Compound  Space group  Functional  Theoretical band gap [eV]
Au5Ag3  Pmm2, orthorhombic  r2SCAN  0.0
CuRaP2O7  P-1, triclinic  HSE06  4.3
LaNi2Si2N  I4/mmm  HSE06  0.0
Mn3HgCl8  R-3m, rhombohedral  HSE06  3.3
RuTlK2Cl6  P-1, triclinic  HSE06  2.0
Cs3Ge2I4Cl3  Imm2, orthorhombic  r²SCAN+rVV10  1.0
CuRhNi2  Cm, monoclinic  HSE06  0.0
FePuF6  P-1  r²SCAN+U  0.7
Rb5AtCl4  C2/m, monoclinic  HSE06  4.4
NbRbOI4  C2, monoclinic  HSE06  1.6
AlFe14Cr  P4/mmm, tetragonal  r2SCAN  0.0
titanium tellurite (TiTe3O8)  Ia-3, cubic  HSE06  4.1